Within DFT-LDA, polar orthorhombic (Pca21) HfO2 with Sr on 3.12% of the cation sites and compensating vacancies on 1.56% of the O sites ((111) film at +2% biaxial strain, one quasi-random Hf31SrO63 cell, uniform polarization reversal with the polar and spacer layers swapping roles) (remark: not checked against measurements; another path to the same state is lower) is found to have a polarisation switching barrier of 77.2 meV per formula unit.
polar orthorhombic HfO2 (space group 29) with cation-site Al at 6.25% and compensating O vacancies on 1.56% of the O sublattice (zero stress, single Hf30Al2O63 SQS cell, homogeneous polarization switching with polar and spacer layers interchanged) was studied in r2SCAN meta-GGA (remark: not checked against measurements; another path to the same state is lower), where its polarisation switching barrier equals 52.3 meV per formula unit.
Within r2SCAN+rVV10, Nb- and N-doped o-HfO2 (Pca2₁), Nb on 6.25% of cation sites and N on 3.12% of anion sites (stress-free, single Hf30Nb2O62N2 special quasirandom structure, lowest-barrier path found without constraints for polarization reversal in 32 formula units) (remark: not checked against measurements) is found to have a polarisation switching barrier of 62.3 meV per formula unit.
wurtzite GaN with 16.7% Ca and 16.7% Ti on the cation sublattice (cell relaxed to zero stress, single Ga32Ca8Ti8N48 SQS, all units switched together via the layered hexagonal phase) was studied in HSE06 on r2SCAN+rVV10 geometries (remark: not checked against measurements), where its polarisation switching barrier equals 284.6 meV per formula unit.
Within r2SCAN meta-GGA, polar orthorhombic HfO2 (space group 29) with cation-site Cd at 9.38% and compensating O vacancies on 4.69% of the O sublattice (zero external stress, single Hf29Cd3O61 SQS cell, concerted ferroelectric switching by O migration across the cation layers via Pbcm) (remark: not checked against measurements; includes an atom's hop to another site) is found to have a polarisation switching barrier of 180.5 meV per formula unit, an end-point energy difference of the switching path (final minus initial) at fixed dopant arrangement of 25.3 meV per formula unit and a ½ΔP on switching, c-axis component of 69.8 μC/cm2.
Within DFT-LDA, polar orthorhombic Hf0.5Zr0.5O2 (space group 29) with cation-site Y at 6.25% and compensating O vacancies on 1.56% of the O sublattice (ε = 0% (biaxial), (001) film, Hf15Zr15Y2O63 SQS supercell, uniform P reversal, spacer and polar layers trading places) (remark: not checked against measurements) is found to have a polarisation switching barrier of 45.7 meV per formula unit, an end-point energy difference of the switching path (final minus initial) at fixed dopant arrangement of 18.7 meV per formula unit and a ½ΔP on switching, c-axis component of 51.1 μC/cm2.
polar orthorhombic ZrO2 (space group 29) with cation-site Dy at 6.25% and compensating O vacancies on 1.56% of the O sublattice (zero stress, single Zr30Dy2O63 SQS cell, homogeneous polarization switching with polar and spacer layers interchanged) was studied in DFT-LDA (remark: not checked against measurements), where its polarisation switching barrier equals 29.2 meV per formula unit, its end-point energy difference of the switching path (final minus initial) at fixed dopant arrangement equals 17.5 meV per formula unit and its ½ΔP on switching, c-axis component equals 49.8 μC/cm2.
polar orthorhombic Hf0.5Zr0.5O2 (space group 29) with cation-site Sc at 6.25% and compensating O vacancies on 1.56% of the O sublattice (ε = 0% (biaxial), (111) film, Hf15Zr15Sc2O63 SQS supercell, uniform P reversal, spacer and polar layers trading places) was studied in HSE06 on r2SCAN+rVV10 geometries (remark: not checked against measurements), where its polarisation switching barrier equals 51.2 meV per formula unit.